DFT results

amorphous In-Ga-Zn oxide (In:Ga:Zn = 1:3:6), Zn atom (bonded to 4 O at 1.92 to 2.00 Å) (the higher in coupling of 2 such), defect-free, quenched sample 6
functional: r²SCAN with semicore states
remark: such values missed their lab check; a learned potential made the glass
⁶⁷Zn C_Q: -14.1 MHz

an extra Ag atom in silicon-rich hydrogenated amorphous silicon nitride (SiN:H) with 13% H, charge +1, mean over cells' lowest sites
functional: r2SCAN
remark: this method missed its lab check; the glass is a bond-switching model
shortest Ag–X distance (X = any atom): 1.90 Å

elementary step SiH2I2* → SiHI2* + H* on the Cl-precovered (6.3 per nm²) Si-terminated PtSi(011) surface, axes b < a < c, 1.58 nm² cell
functional: rev-vdW-DF2
remark: this method missed its lab check on clean surfaces' barriers; the surface itself rearranges
transition-state energy relative to the adsorbed reactant: 1.23 eV
Ea,rev (from separately adsorbed products): 0.96 eV
transition-state energy relative to the gas-phase reactant: 0.91 eV

non-crystalline In-Zn oxide of metal composition In:Zn = 2:1, O atom (bonded to 2 In and 2 Zn; 2.86 Å from the defect) at an O vacancy (charge +2; the missing O was bonded to 1 In and 3 Zn; nearest metals Zn at 1.8 Å, Zn at 2.0 Å, In at 2.7 Å, Zn at 2.7 Å and In at 3.3 Å)
functional: r2SCAN
remark: such values missed their lab check; a learned potential made the glass
¹⁷O NMR quadrupolar coupling parameter C_Q: 2.97 MHz
EFG tensor asymmetry: 0.49

amorphous phase of In-Ga-Zn-O with 1:4:1 cation stoichiometry, O atom (bonded to 1 In, 1 Ga and 1 Zn; 1.52 Å from the defect) at interstitial H (charge +1; as a hydroxyl; nearest metals Ga at 2.3 Å, In at 2.5 Å, In at 2.5 Å, Ga at 2.6 Å and Ga at 2.8 Å)
functional: LAK on r²SCAN geometries
remark: such values missed their lab check; a learned potential made the glass
¹⁷O NMR quadrupolar coupling parameter C_Q: 3.18 MHz

P-4m2 InAlP2 doped with 3.4×10^20 cm^-3 Si on P sites (1.56% substitution), ordered alloy, periodic array of neutral dopants, at the undoped r2SCAN lattice, no spin-orbit coupling
functional: r2SCAN
remark: not checked against measurements; one dopant per cell can't show mixed charge states
number of free charge carriers in the host bands per impurity atom: 0.00

the reaction Al(C2H5)Br* → AlBr* + C2H5* on Al-terminated D023-ZrAl3(110)
functional: rev-vdW-DF2
remark: this method missed its lab check
transition-state energy relative to the adsorbed reactant: 0.42 eV

monoclinic zirconium dioxide, F_O–F_i complex, charge -1, spin 1/2, on the O site with 3 Zr at a mean 2.09 Å, about C1 symmetry, nucleus: Zr with 7 O at 2.07 to 2.32 Å, 3.37 Å from the atom with the most spin
functional: r²SCAN on HSE06 geometries
remark: not checked against measurements
⁹¹Zr nuclear quadrupole coupling constant (NQCC): -17.1 MHz

Ga2O3 in the amorphous state, O atom (bonded to 3 Ga at 1.80 to 1.96 Å), defect-free, quenched sample 5
functional: r²SCAN with semicore states
remark: such values missed their lab check; a learned potential made the glass
¹⁷O NMR quadrupolar coupling parameter C_Q: 5.52 MHz

a shorted capacitor of tetragonal (P42/nmc) Hf0.5Zr0.5O2 (100) between Pt(110) electrodes, 8 cation planes thick, ordered alloy, clamped to the polar phase's lattice, pseudocubic indices, fourfold axis in the plane along the polar phase's long axis, fcc Pt strained to fit the film, abrupt single-domain model
functional: PBEsol with a finer k-mesh on r²SCAN+rVV10 geometries
remark: not checked against measurements; the electrode is strained by up to 5.7%; an electrode reconstructed; an electrode reconstructed in the reference capacitor
energy difference ΔE with respect to the equivalent polar-film capacitor: 31 meV per formula unit

non-crystalline In-Zn oxide of metal composition In:Zn = 1:1, O atom (bonded to 4 In at 2.03 to 2.32 Å), defect-free, quenched sample 6
functional: r²SCAN with semicore states
remark: such values missed their lab check; a learned potential made the glass
¹⁷O NMR quadrupolar coupling parameter C_Q: -4.48 MHz

β-Si3N4 (0001) surface without adsorbates, N atom (in C8H21N2Si; bonded to 2 C and Si, and to Si of the surface) of reacted SiH2(NEt2)2 (split into C8H21N2Si (on N and Si) and H (on Si)), coverage 0.67 per nm²
functional: PBEsol ΔSCF on r²SCAN+rVV10 geometries
remark: its lab check passed, but had no case like this; the surface is metastable, as it has a lower form; other products may be lower
EB(N 1s) (adsorbate-free surface E_vac = 0, calibrated to one experimental line): 405.99 eV
N 1s binding energy shift relative to the substrate peak: 3.18 eV